{"formula": "AsHgP", "sg": "I2₁2₁2₁", "xc": "r2SCAN+rVV10", "DOS near EF (about ±0.2 eV) [states/eV per atom]": 0.088}